HSE06 on r2SCAN geometries run on non-crystalline InGaZnO₄ formed by cooling at 270 kelvin per picosecond, O atom (bonded to 2 In and 1 Zn; 3.43 Å from the defect) at interstitial H (charge -1; as H on metal; nearest metals Zn at 1.7 Å, Zn at 1.7 Å, Zn at 2.4 Å, Zn at 2.5 Å and Zn at 3.0 Å) (remark: such values missed their lab check; a learned potential made the glass; usually not the lowest form at this charge) finished: oxygen-17 quadrupolar coupling C_Q = 5.79 MHz